When CSi3 in P-4m2 is calculated with rSCAN, the N(E) within ~0.2 eV of EF is 0.098 states/eV per atom.